Simulation summary

topaz-OH (Al2H2O6Si) in Pnma | DFT (LDA) | E_f -2.8 eV per atom
3R-AgGaO2 | PBE+D3 | E_f -1.3 eV per atom